Calculated properties

clean tungsten (110) surface, SiH3(NSi2H6) adsorbed on a full inhibitor layer of aniline (bound by aniline → C6H6N* + ½ H2; 2.0 per nm²), less one molecule per cell,, 1.48 nm² cell / optB88-vdW//r2SCAN+rVV10 (remark: not checked against measurements) / E_ads of the molecule (negative = bound) -4.93 eV
methylated amorphous SiO2 as a model for SiOCH, with 2.8 Si–CH3 nm⁻² and 1.4 OH nm⁻², tetrakis(dimethylamido)hafnium adsorbed on a full inhibitor layer of bis(dimethylamino)dimethylsilane (bound by SiMe2(NMe2)2 + H* → SiC4H12N* + C2H7N; 0.7 per nm²), 1.45 nm² cell / optB88-vdW//r2SCAN+rVV10 (remark: not checked against measurements; one patch of a glass that a learned potential made; the slab may have a lower form) / E_ads of the molecule (negative = bound) -1.13 eV
amorphous HfO2 surface with an OH density of 6.7 nm⁻², tetrakis(ethylmethylamido)hafnium adsorbed on a full inhibitor layer of butanethiol (bound by BuSH + OH* → C4H9S* + H2O; 3.3 per nm²), 1.19 nm² cell / optB88-vdW//r2SCAN+rVV10 (remark: not checked against measurements; one patch of a glass that a learned potential made) / E_ads of the molecule (negative = bound) -1.19 eV
NH2/NH-terminated amorphous Si3N4 (4.3 NH2/nm², 4.3 NH/nm²), bis(ethylcyclopentadienyl)ruthenium adsorbed on a full inhibitor layer of benzoic acid (bound by PhCOOH + NH2* → C7H5O2* + NH3; 4.3 per nm²), 1.16 nm² cell / optB88-vdW//r2SCAN+rVV10 (remark: not checked against measurements; one patch of a glass that a learned potential made; the slab has a lower form) / E_ads of the molecule (negative = bound) -0.92 eV
amorphous Al2O3 surface with an OH density of 7.2 nm⁻², bis(ethylcyclopentadienyl)ruthenium adsorbed on a full inhibitor layer of aniline (bound by aniline + OH* → C6H6N* + H2O; 4.5 per nm²), 1.11 nm² cell / r2SCAN+rVV10 (remark: not checked against measurements; one patch of a glass that a learned potential made; the slab has a lower form) / E_ads of the molecule (negative = bound) -0.69 eV
clean ruthenium (0001) surface, bis(2,4-dimethylpentadienyl)ruthenium adsorbed on a full inhibitor layer of aniline (bound by aniline → C6H6N* + ½ H2; 1.9 per nm²), less one molecule per cell,, 1.57 nm² cell / rev-vdW-DF2//r2SCAN+rVV10 (remark: not checked against measurements) / E_ads of the molecule (negative = bound) -2.02 eV
clean molybdenum (110) surface, butylphosphonic acid adsorbed, 1.12 nm² cell / rev-vdW-DF2//r2SCAN+rVV10 (remark: this method missed its lab check on desorption) / E_ads of the molecule (negative = bound) -1.75 eV
clean (100) surface of TiN, pentanenitrile adsorbed, 1.16 nm² cell / RPBE//r2SCAN+rVV10 (remark: not checked against measurements) / E_ads of the molecule (negative = bound) 0.04 eV